an unsupported 6-cation-layer ZrO₂ (001) slab cleaved from the monoclinic P21/c phase (bare 2×1 supercell of 54 Å² with 1 Si substituting for Zr, dopants in cation layer 2 from the surface) was studied in r²SCAN+rVV10 (remark: this method missed its lab check; the doped film is only metastable with the dopants in the middle), where its segregation energy E_seg with respect to the middle of the film (negative values favor segregation) equals -0.403 eV per Si.
a free-standing (001) film of 6 cation layers cut from antipolar orthorhombic (Pbca) Hf0.5Zr0.5O2 (indexed on a 10.0 × 5.2 × 5.1 Å cell, Hf and Zr in alternate planes, bare, doped with 1 Si for Hf per 53 Å² cell, dopants in the outermost cation layer) was studied in r²SCAN+rVV10 (remark: this method missed its lab check), where its segregation energy E_seg with respect to the middle of the film (negative values favor segregation) equals -2.496 eV per Si.